Computed values

* trigonal TaNi15Si24 (P3m1), (0001) surface plane, NM calculation: r²SCAN surface energy per unit area 1.7 J/m²
* monoclinic Sr7PbTa16O48 (Cm), (021) surface plane: r²SCAN surface energy per unit area 1.3 J/m²
* seligmannite PbCuAsS3, (110) surface plane: r2SCAN+rVV10 surface energy per unit area 0.5 J/m²
* tetragonal Cr2B (I4/mcm), (112) surface plane, NM calculation: r²SCAN surface energy per unit area 3.8 J/m²
* Y2InSe (P63/mmc), (10-12) surface: r2SCAN+rVV10 surface energy per unit area 1.0 J/m²
* monoclinic SrScF5 (C2/c), (041) surface plane: r²SCAN surface energy per unit area 0.6 J/m²
* orthorhombic TiCuAl (Amm2), (211) surface plane: r²SCAN surface energy per unit area 2.0 J/m²
* monoclinic La2Ni (C2/m), (10-1) surface plane: r²SCAN surface energy per unit area 0.6 J/m²
* tetragonal Ta4ZnB (P4/nbm), (201) surface plane: r²SCAN surface energy per unit area 3.0 J/m²
* orthorhombic Fe5Pt (Cmmm), (100) surface plane: r²SCAN surface energy per unit area 2.4 J/m²
* Cd2Ge2SbAs3 (C2), (201) surface: r2SCAN+rVV10 surface energy per unit area 0.7 J/m²
* tetragonal Th2Tl (I4/mcm), (001) surface plane: GGA-PBEsol surface energy per unit area 1.2 J/m²
* orthorhombic MgNiIn4 (Cmcm), (112) surface plane, NM calculation: r²SCAN surface energy per unit area 0.6 J/m²
* orthorhombic Y2ThN (Immm), (010) surface plane: r2SCAN+rVV10 surface energy per unit area 1.1 J/m²
* Ti4Zn3Ga (Pmmm), (010) surface: r²SCAN surface energy per unit area 1.8 J/m²
* orthorhombic RbNd2CuS4 (Cmcm), (110) surface plane: r2SCAN+rVV10 surface energy per unit area 0.7 J/m²
* hexagonal InZr3N2 (P6_3/mmc), (10-12) surface plane: r²SCAN surface energy per unit area 1.6 J/m²
* Mg7SnSb8F40 (P1), (100) surface: r²SCAN surface energy per unit area 0.4 J/m²
* alpha-Ti2Se, (100) surface plane: r2SCAN+rVV10 surface energy per unit area 1.5 J/m²
* Y2Ni2In (Cmmm), (041) surface, no spin: GGA-PBEsol surface energy per unit area 1.3 J/m²
* cubic Ti4N (Pm-3m), (100) surface plane: r²SCAN surface energy per unit area 1.9 J/m²
* Ho2CdGe2 (P4/mbm), (201) surface: r²SCAN surface energy per unit area 1.2 J/m²
* orthorhombic Ca2AgAu2 (Immm), (011) surface plane: r²SCAN surface energy per unit area 0.8 J/m²
* low tridymite (SiO2) (Cc), (100) surface plane: r²SCAN surface energy per unit area 2.3 J/m²; vs experiment: SiO2 (amorphous): mean surface energy = 0.26 J/m² (296 K, total surface energy, anhydrous, heat of solution)
* orthorhombic Mn2Ga3 (Cmmm), (170) surface plane: r²SCAN surface energy per unit area 1.1 J/m²
* C15 ZrFe2, (211) surface plane: r²SCAN surface energy per unit area 2.5 J/m²
* tetragonal Sc2CoIr5B2 (P4/mbm), (110) surface plane, NM calculation: r²SCAN surface energy per unit area 2.5 J/m²
* epsilon-Ti2N, (101) surface plane: r²SCAN surface energy per unit area 2.8 J/m²
* trigonal VFe3Si2 (P-3m1), (10-14) surface plane: r²SCAN surface energy per unit area 2.1 J/m²
* trigonal Nd6Ge3S14 (P3), (10-10) surface plane: r2SCAN+rVV10 surface energy per unit area 0.7 J/m²
* monoclinic LaIn3I6 (P2_1/c), (31-1) surface plane: r2SCAN+rVV10 (remark: perhaps lowered by a distortion) surface energy per unit area 0.2 J/m²
* orthorhombic HfPtSi (Pnma), (112) surface plane: r²SCAN surface energy per unit area 2.0 J/m²